* Hf2In3Mg (Cmmm): r²SCAN mean Bader charge (Mg) 1.48 e, mean Bader charge (Hf) 0.82 e, mean Bader charge (In) -1.04 e
* Cl6Cs2GaY (P21/c): r2SCAN+rVV10 mean Bader charge (Cs) 0.89 e, mean Bader charge (Y) 2.16 e, mean Bader charge (Ga) 0.77 e, mean Bader charge (Cl) -0.78 e
* IrNiPu (Imma): r²SCAN mean Bader charge (Pu) 1.21 e, mean Bader charge (Ni) -0.20 e, mean Bader charge (Ir) -1.01 e
* F7Mn6O5 (P1): r2SCAN+U mean Bader charge (Mn) 1.87 e, mean Bader charge (O) -1.15 e, mean Bader charge (F) -0.78 e